With rev-vdW-DF2, we obtain for CsOs2O6 (space group Fd-3m, cubic) a m_spin(Os) of 0.00 μ_B.